The point defect Nb_Hf in Ca2HfO4 [Pbam, no. 55] (growth conditions most conducive to defect formation) was studied in r2SCAN with HSE06 band edges, where its energy of defect formation with the Fermi level at the gap centre equals -0.70 eV.
The point defect Va_O in ordered Mg0.5Cd0.5O [Cm, no. 8] (2a site at x = 0.31, y = 0, z = 0.46, growth conditions giving the lowest defect formation energy) was studied in r2SCAN with HSE06 band edges (remark: further charges may be stable), where its energy of defect formation with the Fermi level at the gap centre equals 0.38 eV.